- amorphous InGaZnO₄, O atom (neighbours Zn at 1.96 Å (which has 5 O), Zn at 2.01 Å (4 O), In at 2.11 Å (5 O), Ga at 2.18 Å (5 O); 3.49 Å from the defect) at an O vacancy holding one H (charge 0; as H on metal; the missing O was bonded to 2 In, 1 Ga and 1 Zn; nearest metals Ga at 2.1 Å, In at 2.2 Å, Zn at 2.3 Å, In at 2.3 Å and Zn at 3.3 Å): r2SCAN (remark: not checked against measurements; a learned potential made the glass; the structure isn't a minimum in HSE06; it may ionize in a larger cell; this form is never the stable one in HSE06) A_iso(¹⁷O) -80.0 MHz, ¹⁷O hyperfine principal value (smallest in magnitude) -67.0 MHz, principal value of A(¹⁷O) with the second-largest magnitude -68.0 MHz, principal ¹⁷O hyperfine coupling constant of largest magnitude -104 MHz